Computed values

According to r²SCAN on r²SCAN+rVV10 geometries, a surface Al atom (bonded to 6 Al, and to F of the adsorbate; 0.3 Å above the adsorbate-free surface's top heavy atom) beside reacted SF6 (split into F3S (with no bond to the surface) and 3 × F (on Al)) on adsorbate-free Al (111) facet (coverage 0.91 per nm²) (remark: other products may be lower) has a Bader atomic charge q(Al) in the electronic ground state of 1.02 e and a QTAIM charge of Al in the presence of the core hole, including the hole's charge of -0.21 e.